Computed values

tetragonal TiWGe2 (space group P4mm) | PBEsol | formation enthalpy: -0.24 eV atom⁻¹
LaGeSi (space group P63/mmc) | PBE | formation enthalpy: -0.57 eV atom⁻¹